A Ga atom (bonded to 5 O; 3.61 Å from the defect) at interstitial H (charge -1; as H on metal; nearest metals Ga at 1.5 Å, Ga at 2.6 Å, Ga at 2.6 Å, In at 2.9 Å and Zn at 3.2 Å) in amorphous In-Ga-Zn-O (In:Ga:Zn = 1:4:1) was studied in LAK on r2SCAN geometries (remark: such values missed their lab check; a learned potential made the glass; usually not the lowest form at this charge; includes a lasting rearrangement of the glass), where its gallium-71 quadrupolar coupling C_Q equals 15.6 MHz.
Within HSE06 hybrid DFT, Ba on Hf's site next to a vacancy of O in monoclinic HfO2 (P21/c) (charge +1, spin 1/2, on the O site with 3 Hf at a mean 2.08 Å, about C1 symmetry, nucleus: O with 2 Hf at 2.07 to 2.25 Å, 1 O at 2.31 Å and 1 Ba at 2.42 Å, with the most spin) (remark: this charge is never the stable one) is found to have an isotropic ¹⁷O hyperfine constant A_iso of -58.7 MHz, a ¹⁷O dipolar hyperfine coupling T (A∥ = a_iso + 2T) of -108 MHz, a C_Q(¹⁷O) of -12.1 MHz, an EFG asymmetry (V_xx − V_yy)/V_zz of 0.09, an integrated spin magnetization in the atom's Voronoi volume of 0.695 electrons and a s-projected spin magnetization within the atom's PAW sphere of 0.012 electrons.
Within G0W0@ωB97X-D3(BJ)//ωB97X-D3(BJ), gaseous HfCl3(NHtBu) (name: (tert-butylamido)trichlorohafnium) (remark: not checked against measurements) is found to have an electron binding energy of occupied level 19, numbered downward from the highest with degenerate levels taken together of 24.4 eV and an electron binding energy of occupied level 20, numbered downward from the highest with degenerate levels taken together of 27.7 eV.
A neutral Al atom on Si's site in 2×1-reconstructed silicon (001) surface passivated with hydrogen (cell area 2.36 nm²) was studied in rev-vdW-DF2//r2SCAN+rVV10 (remark: r2SCAN+rVV10 missed its lab check; a state is metallic, and so sensitive to the k-mesh), where its segregation energy from the ninth atomic layer to the top atomic layer (negative if favourable) equals -0.09 eV, its segregation energy from the ninth atomic layer to the second atomic layer, negative if favorable equals 0.00 eV, its E_seg (9th → 3rd atomic layer, between the dimer rows), negative when favorable equals -0.23 eV, its E(layer 3, under a dimer row) − E(layer 9), negative if favorable equals 0.21 eV, its segregation energy from the ninth atomic layer to the fourth atomic layer (between the dimer rows), negative if favorable equals -0.11 eV and its E_seg from layer 9 to layer 4 under a dimer row, negative if favourable equals 0.18 eV.
the reactant complex of the gas-phase oxidative addition MoHCp(CO)2 + H2O → MoH2Cp(OH)(CO)2 (singlet) was studied in ωB97X-D3(BJ), where its O–H distance (bond broken in the reaction) equals 0.97 Å, its O–H Mayer BO (bond cleaved in the reaction) equals 0.95, its Mo–O distance (bond formed in the reaction) equals 2.31 Å, its Mo–O Mayer BO (bond made in the reaction) equals 0.32, its Mo–H distance (bond formed in the reaction) equals 2.68 Å and its Mo–H Mayer BO (bond made in the reaction) equals 0.02.
An O atom (bonded to 1 H at 0.97 Å, 1 Zn at 2.02 Å, 1 In at 2.18 Å and 1 Hf at 2.30 Å; bonded to the added H; 0.1 Å into the amorphous InGa3Zn2O8 from the interface) at a Ga vacancy with added H (charge +1; spin moment 1 μB; 1.4 Å into the amorphous InGa3Zn2O8 from the interface) in a stack of non-crystalline HfO2 layer over a non-crystalline InGa3Zn2O8 underlayer was studied in HSE06 hybrid DFT (remark: one small model of the interface; includes a wider rearrangement of the stack; atoms move off their sites; the passivant doesn't stay bonded at the defect), where its O IAO charge (ground state) equals -0.86 e.
Within HSE06 hybrid DFT, hydrogen interstitial in an amorphous Al2O3 capacitor stack with Ru(0001) electrodes (3.4 Å from the electrode's outer plane at interface 1, in the amorphous Al2O3, 10.5×10¹³ per cm²) (remark: one site in one model; run without spin; only its sign was checked against measurements) is found to have a change in electron barrier height, ΔΦ_B,n (positive = higher EWF) of -0.97 eV.
Within PBEsol ΔSCF on r2SCAN+rVV10 geometries, a C atom (in C5H7CuO2; bonded to H and 2 C, and to 2 W of the surface) of the adsorbed product of the step Cu(acac)2 → Cu(acac)* + acac* on bare W(110) (coverage 0.88 per nm²) (remark: its lab check passed, but had no case like this; the product may have lower forms) is found to have a C 1s binding energy (referenced to the Fermi level, calibrated to one measured line) of 284.58 eV.